Computed values

crystal; case; method; net spin within the atom's Voronoi cell [electrons]
Si-I; Al interstitial (Al(i)), charge +2, spin 1/2, about Td symmetry, nucleus: Si with 4 Si at 2.35 to 2.36 Å, 4.73 Å from the atom with the most spin, mean of 4 alike; r2SCAN on HSE06 geometries; 0.001